## L12 Pd3Fe
TPSS results
D(E) averaged from about 0.2 eV below to about 0.2 eV above EF: 0.814 states/eV per atom
average Fermi velocity: 2.982 10⁵ m/s
spin polarization near the Fermi level: -51.17 %
maximum spin magnetic moment on a single atom: 3.300 μB
measured: ordered moment = 2.7 μB (Cu3Au type, for Fe)

## NbMo (Cmmm), -1.5% biaxial strain in the (100) plane
SCAN results
D(E) averaged from about 0.2 eV below to about 0.2 eV above EF: 0.594 states/eV per atom
average Fermi velocity: 7.964 10⁵ m/s
strain energy per atom: 10.16 meV per atom
average in-plane normal stress (+ tensile, − compressive): -6.588 GPa

## tungsten carbide (P63mc), +2% biaxial strain in the (0001) plane, other dimensions held
TPSS results
D(E) averaged from about 0.2 eV below to about 0.2 eV above EF: 0.451 states/eV per atom

## FeCo9 (P-6m2), at 1.5 GPa
DFT (PBE) results
D(E) averaged from about 0.2 eV below to about 0.2 eV above EF: 0.946 states/eV per atom
spin polarization near the Fermi level: -61.95 %
maximum spin magnetic moment on a single atom: 2.370 μB